Computed values

When K2Sr3Si3O10 in C2/c is calculated with r²SCAN, the energy separation ΔE to the next valence band is 0.02 eV.

When Rb3KTe2 in P-4m2 is calculated with r²SCAN+rVV10, the energy separation ΔE to the next valence band is 0.00 eV.

When CsNa2VO4 in I-42m is calculated with r²SCAN, the energy separation ΔE to the next valence band is 0.00 eV.

We ran r²SCAN+rVV10 on C15H15IN2O4 in Cc and found that its energy separation ΔE to the next valence band is 0.00 eV.

We ran r²SCAN+rVV10 on Ba2PoF2 in I4/mmm and found that its energy separation ΔE to the next valence band is 0.00 eV.

When NaCaScCl6 in P-31c is calculated with r²SCAN+rVV10, the energy separation ΔE to the next valence band is 0.02 eV.

We ran r²SCAN+rVV10 on Li2Pb3Se4 in C2/m and found that its energy separation ΔE to the next valence band is 0.45 eV.

When full-Heusler Ru2TiSn is calculated with r²SCAN, the energy separation ΔE to the next valence band is 0.00 eV.